DFT results

We ran r²SCAN+rVV10 on a free-standing (10-10) film of 3 cation layers cut from hexagonal (P-3m1) La2O3 (Miller indices referred to a 3.9 × 3.9 × 6.1 Å cell, clean surface) (remark: this method missed its lab check) and found that its change from the bulk in the spacing between cation layers 1 and 2 (counted from the surface, mean of both faces) is -1.0 %.